First-principles data

We ran PBEsol on a (001) film of RaCrS2 (about 9 Å thick (on the ordered crystal's own axes), with O for the outermost S) and found that its E_vac − EF is 1.63 eV.